Relaxed structures from a DFT study of Ga on Hf's site next to W on Hf's site in HfZrO4 (Pc); polar orthorhombic phase, Hf and Zr in alternate (001) planes

They can include metastable forms, forms that only their symmetry keeps from distorting, and reference structures, such as a clean host or a free molecule. Many lattices were held, and may come from another functional. Learned potentials proposed many of the starting structures, and made any amorphous part.

A supercell with the defect (1 Ga, 22 Hf, 96 O, 1 W and 24 Zr atoms, charge -1, net moment 2 μB), relaxed in HSE06:
144
Lattice="-5.2731 -10.1022 5.0861 -5.25 5.0511 -10.1482 5.2808 -5.0511 -10.1641" pbc="T T T"
Zr -0.116 -1.172 -17.811
O -1.397 -4.877 -16.486
O -1.383 0.183 -16.503
O -0.698 -2.193 -15.973
Hf -2.442 -6.233 -15.227
Hf 0.196 -3.866 -15.231
Hf -2.421 -1.163 -15.223
O -3.807 -5.234 -13.958
O -1.175 -4.879 -13.966
O -1.157 0.175 -13.974
O -3.791 -0.162 -13.944
O -4.528 -7.957 -13.502
O -1.913 -7.248 -13.443
O -4.54 -2.861 -13.427
O 0.715 -2.862 -13.437
O -1.909 -2.186 -13.44
Zr -2.747 -8.98 -12.755
Zr -5.389 -6.258 -12.689
Zr -0.144 -6.248 -12.686
Zr -2.772 -3.863 -12.685
Zr 2.49 -3.866 -12.688
Zr -0.142 -1.182 -12.692
Zr -2.771 1.234 -12.645
O -4.021 -10.285 -11.463
O -1.403 -9.921 -11.395
O -4.041 -5.228 -11.409
O 1.208 -5.227 -11.413
O -1.419 -4.878 -11.409
O 3.813 -4.863 -11.406
O -4.036 -0.133 -11.389
O -1.41 0.168 -11.41
O -3.35 -7.901 -10.927
O -5.967 -7.258 -10.894
O -0.712 -7.25 -10.874
O -3.354 -2.839 -10.888
O 1.9 -2.848 -10.881
O -5.97 -2.196 -10.866
O -0.723 -2.207 -10.887
O -3.345 2.299 -10.87
Hf -5.056 -8.926 -10.161
Hf -2.455 -6.245 -10.152
Hf 2.813 -6.216 -10.16
Hf 0.178 -3.874 -10.15
Hf -2.423 -11.288 -10.145
Hf 0.191 -8.928 -10.141
Hf -5.076 -3.882 -10.133
Hf -2.444 -1.177 -10.141
Hf -5.051 1.226 -10.129
O -3.804 -10.275 -8.913
O -1.163 -9.944 -8.872
O -3.811 -5.224 -8.886
O 1.445 -5.225 -8.888
O -6.441 -4.872 -8.851
O -1.185 -4.879 -8.885
O 4.08 -4.841 -8.914
O -3.802 -0.17 -8.877
O -6.437 0.19 -8.882
O -1.172 0.167 -8.889
O -4.543 -7.917 -8.361
O 0.721 -7.907 -8.353
O -7.174 -7.248 -8.384
O -1.914 -7.247 -8.363
O 3.351 -7.214 -8.366
O -4.545 -2.859 -8.356
O 0.714 -2.869 -8.359
O -1.916 -2.191 -8.355
O -1.918 -12.287 -8.346
O -7.186 -2.179 -8.34
O -4.558 2.165 -8.317
Zr -0.129 -11.325 -7.579
Zr -2.772 -8.927 -7.607
Zr 2.494 -8.903 -7.611
Zr -5.452 -6.259 -7.56
Zr -0.15 -6.231 -7.608
Zr -8.054 -3.895 -7.551
Zr -2.792 -3.866 -7.599
Zr 2.486 -3.864 -7.616
Zr -5.421 -1.184 -7.608
Zr -0.143 -1.189 -7.608
Zr -2.771 1.19 -7.596
O -9.478 -5.039 -6.437
O -4.044 -10.282 -6.344
O 1.222 -10.26 -6.334
O -1.411 -9.936 -6.319
O -4.072 -5.225 -6.326
O 1.224 -5.226 -6.328
O -6.773 -4.968 -6.262
O -1.421 -4.878 -6.328
O -4.054 -0.185 -6.319
O -1.41 0.167 -6.334
O -0.733 -12.33 -5.781
O -3.344 -7.902 -5.807
O 1.919 -7.892 -5.799
O -5.983 -7.292 -5.792
O -0.719 -7.255 -5.81
O -3.367 -2.854 -5.796
O -8.665 -2.811 -5.803
O 1.914 -2.845 -5.812
O -6.015 -2.239 -5.819
O -0.723 -2.207 -5.801
O -3.344 2.191 -5.781
W 0.211 -14.005 -5.057
Hf -2.436 -11.302 -5.065
Hf -5.077 -8.934 -5.066
Hf 0.184 -8.918 -5.069
Hf -2.447 -6.232 -5.063
Hf -5.117 -3.899 -5.054
Hf 0.194 -3.867 -5.056
Hf -2.459 -1.185 -5.066
Ga -7.62 -6.361 -4.959
O -9.062 -5.287 -3.933
O -3.812 -10.288 -3.812
O -1.174 -9.931 -3.799
O -3.813 -5.232 -3.803
O -6.426 -4.871 -3.753
O -1.18 -4.878 -3.808
O -3.826 -0.177 -3.802
O -1.189 0.184 -3.812
O -1.927 -12.272 -3.251
O -4.543 -7.924 -3.281
O -7.183 -7.242 -3.251
O -1.91 -7.237 -3.282
O -4.566 -2.868 -3.278
O 0.704 -2.858 -3.275
O -1.943 -2.181 -3.276
Zr -2.777 -8.921 -2.535
Zr -5.41 -6.246 -2.521
Zr -0.144 -6.226 -2.514
Zr -2.786 -3.863 -2.523
Zr -0.159 -1.162 -2.519
O -4.042 -10.282 -1.263
O -1.422 -4.872 -1.253
O -1.405 -9.922 -1.247
O -4.055 -5.227 -1.242
O -3.352 -7.896 -0.747
O -5.993 -7.266 -0.727
O -3.37 -2.843 -0.728
O -0.745 -2.19 -0.722
Hf -2.448 -11.275 0.001
Hf -5.073 -8.929 0.012
Hf -2.454 -6.231 0.023
O -3.815 -10.286 1.251
O -3.813 -5.207 1.277
O -4.549 -7.89 1.747
